DFT results

Hf3TeSeS4, sheet | GGA-PBEsol | ionization potential 5.7 eV
S4Se2Sn3, two-dimensional (2D) nanosheet, biaxial in-plane strain ε = +3% | HSE06@PBE | ionization potential 6.9 eV